Computed values

According to LDA, Ga₂InSe₃ (Cm, monoclinic) (remark: doubtful: it includes the strain energy of another functional's geometry) has a formation enthalpy of -0.51 eV/atom. At the r2SCAN level, chlorine on the nitrogen site in rock-salt TiN (Fm3̄m, cubic) (1 in every 16 substituted) shows a density of states within about 0.4 eV of the Fermi energy of 0.409 states/eV per atom. According to PBEsol, GaPdLiCl₆ (P3̄1c, trigonal) has a density of states within about 0.4 eV of the Fermi energy of 0.483 states/eV per atom. At the PBE+D3(BJ) level, a two-dimensional structure of InAgCl₄ (C2/m, monoclinic) (2 layers thick) shows a cleavage energy Ecl of 0.21 J/m2. At the PBE level, AlY₂ScO₆ (P6̄m2, hexagonal) shows a calculated VBM–CBM gap of 3.14 eV. According to PBEsol, nitrogen on the oxygen site (next to 2 Al and 2 Hf) in ordered Al₂Hf₀.₅Ti₀.₅O₅ (Amm2, orthorhombic) (with 5% nitrogen) has a net spin magnetisation per cell of 0.998 Bohr magnetons and a largest local spin magnetic moment μ_spin of 0.423 Bohr magnetons. At the SevenNet-l3i5 (machine-learned potential) level, Sn₂CuCoAu₄ (I4mm, tetragonal) (remark: doubtful: the cell and its end members may not have kept one structure) shows an E_mix (ref. Au₂CuSn and Au₂CoSn, both P4mm) of 1.068 meV per atom. At the PBE level, ordered Ba₀.₅Sr₀.₅Hf₀.₅Zr₀.₅O₃(100) surface (I4̄, tetragonal) (thickness t = 8.8 Å) shows a conduction band minimum below the vacuum level of 2.20 eV. At the PBEsol level, the (001) surface of α-cristobalite SiO2 (P41212) (7.0 Å film) shows a calculated VBM–CBM gap of 3.61 eV. Measurements on bulk SiO2 (phase not stated) find a band gap of 9.0 eV (300 K). At the r2SCAN level, ordered In₀.₂₅Ga₀.₅Al₀.₂₅Sb(112̄0) surface (R3m, rhombohedral) (thickness t = 11.0 Å) shows a conduction band minimum below the vacuum level of 4.00 eV. According to HSE06@PBE, HfOS(001) surface (P2₁3, cubic) (thickness t = 5.6 Å) has a calculated VBM–CBM gap of 3.76 eV. According to PBEsol, the (100) surface of theta-Al2O3 (C2/m) (22.9 Å film) has an ionisation energy of 6.81 eV. According to r2SCAN, cadmium on the sodium site in YNaS₂ (R3̄m, rhombohedral) (with 25% cadmium) has a unit-cell edge length a of 3.953 Å, a cell parameter along the c axis of 20.07 Å, a mean dopant–neighbour distance over the 6 closest atoms of 2.902 Å and a ΔV_atom/V_atom of 0.328 %. At the LDA level, AuCo₃ (Pm3̄m, cubic) shows a density of states within about 0.2 eV of the Fermi energy of 1.137 states/eV per atom, a Fermi velocity averaged over the Fermi surface of 3.346 10⁵ m/s, a spin polarisation near the Fermi level of -74.54 % and a largest local spin magnetic moment μ_spin of 1.617 Bohr magnetons. At the AM05 level, a two-dimensional structure of MoW₂S₆ (Cm, monoclinic) (3 layers thick) (remark: doubtful) shows a conduction band minimum below the vacuum level of 4.29 eV. According to PBEsol, a sheet of NiGaS2Br2 has a magnetic moment of 0.01 μB per atom.